DFT results

DFT-r2SCAN predicts that Zr2MnAl3 (space group P63/mmc) has a volume of 18 Å³/atom.